First-principles data

We ran anisotropic Eliashberg theory in PBEsol on LuSbTe (space group P4/nmm) and found that its Tc (aniso. Eliashberg) is 0.0 K. We ran anisotropic Eliashberg theory in PBEsol on ordered LaIn0.25Al0.75 (space group Amm2) and found that its Tc (aniso. Eliashberg) is 0.0 K. We ran anisotropic Eliashberg theory in PBEsol on CsCl-type HgLu (space group Pm-3m) and found that its Tc (aniso. Eliashberg) is 0.2 K. We ran anisotropic Eliashberg theory in PBEsol on BiLaCa (space group I4/mmm) and found that its Tc (aniso. Eliashberg) is 0.0 K. When In3SbTe2 (space group Immm) is calculated with anisotropic Eliashberg theory in PBEsol, the Tc (aniso. Eliashberg) is 0.2 K. When C49 HfSi2 (space group Cmcm) is calculated with anisotropic Eliashberg theory in PBEsol, the Tc (aniso. Eliashberg) is 0.0 K. We ran anisotropic Eliashberg theory in PBEsol on CuNaH3 (space group Pm-3m) and found that its Tc (aniso. Eliashberg) is 3.4 K. When SnAlSr (space group P6_3mc) is calculated with anisotropic Eliashberg theory in PBEsol, the Tc (aniso. Eliashberg) is 1.2 K. We ran anisotropic Eliashberg theory in PBEsol on CaRhN (space group P42/mmc) and found that its Tc (aniso. Eliashberg) is 4.3 K. We ran anisotropic Eliashberg theory in PBEsol on Rh2LaCaP2 (space group Imm2) and found that its Tc (aniso. Eliashberg) is 7.1 K. When TlAuRa2 (space group Amm2) is calculated with anisotropic Eliashberg theory in PBEsol, the Tc (aniso. Eliashberg) is 0.2 K. We ran anisotropic Eliashberg theory in PBEsol on SnSc3N (space group Pm-3m) and found that its Tc (aniso. Eliashberg) is 0.5 K. We ran anisotropic Eliashberg theory in PBEsol on LiZr3P4 (space group Pm-3m) and found that its Tc (aniso. Eliashberg) is 1.1 K. When ThSi2-type BaGe2 is calculated with anisotropic Eliashberg theory in PBEsol, the Tc (aniso. Eliashberg) is 4.5 K. We ran anisotropic Eliashberg theory in PBEsol on ScZn2 (space group P63/mmc) and found that its Tc (aniso. Eliashberg) is 1.5 K. We ran anisotropic Eliashberg theory in PBEsol on TlAcLa2 (space group P4/mmm) and found that its Tc (aniso. Eliashberg) is 9.2 K. When Ca2TaWN4 (space group P-6m2) is calculated with anisotropic Eliashberg theory in PBEsol, the Tc (aniso. Eliashberg) is 13.3 K. We ran anisotropic Eliashberg theory in PBEsol on ZrNiAl-type SnPtLa and found that its Tc (aniso. Eliashberg) is 0.0 K. When RuLuH (space group P4/mmm) is calculated with anisotropic Eliashberg theory in PBEsol, the Tc (aniso. Eliashberg) is 0.0 K. We ran anisotropic Eliashberg theory in PBEsol on Pt2Si (space group I4/mmm) and found that its Tc (aniso. Eliashberg) is 0.3 K. When YZnGe (space group P-6m2) is calculated with anisotropic Eliashberg theory in PBEsol, the Tc (aniso. Eliashberg) is 1.6 K. When Sc3BN (space group P3m1) is calculated with anisotropic Eliashberg theory in PBEsol, the Tc (aniso. Eliashberg) is 3.2 K. When SnPd5As (space group P4/mmm) is calculated with anisotropic Eliashberg theory in PBEsol, the Tc (aniso. Eliashberg) is 0.0 K. We ran anisotropic Eliashberg theory in PBEsol on RhSrAs (space group P2_13) and found that its Tc (aniso. Eliashberg) is 0.0 K.